Ni2Mo3O8 (#186), compare: mixture; PBEsol against the same mixture; E(compound) − E(competing-phase mixture) in PBEsol -25 meV per atom
B2 ScCu (Pm-3m), compare: mixture; PBEsol against the same mixture; E(compound) − E(competing-phase mixture) in PBEsol -34 meV per atom
rhombohedral PbZrO3 (#161), compare: mixture; PBEsol against the same mixture; E(compound) − E(competing-phase mixture) in PBEsol 27 meV per atom
W3Ni3C (Fd-3m), compare: mixture; PBEsol against the same mixture; E(compound) − E(competing-phase mixture) in PBEsol 61 meV per atom
CaPb3Se4 (#221), compare: mixture; PBEsol against the same mixture; E(compound) − E(competing-phase mixture) in PBEsol 9 meV per atom
(S4)(PF6)2 (#12), compare: mixture; PBEsol against the same mixture; E(compound) − E(competing-phase mixture) in PBEsol -7 meV per atom
Ni2Ta6C3S6 (P-3m1), compare: mixture; PBEsol against the same mixture; E(compound) − E(competing-phase mixture) in PBEsol -13 meV per atom
CoTiO2(OH)3 (#1), compare: mixture; PBEsol against the same mixture; E(compound) − E(competing-phase mixture) in PBEsol 58 meV per atom